First-principles data

r²SCAN+rVV10 gives one H2 molecule in amorphous SiO2 (at one cell's bottleneck, in a ring of 6 Si and 6 O atoms, centred 2.3 Å from the nearest atom of the undisturbed glass, closest contact H to O 2.42 Å) (remark: a learned potential made the glass) a diffusion jump length λ of 4.4 angstrom, a maximum net displacement of a glass atom in the jump over the barrier of 0.1 angstrom, a ΔE‡ for that one hop from the shallower to the deeper site (coarser settings) of 0.29 eV and an ETS − E(deeper site) for that single hop at coarser settings of 0.32 eV.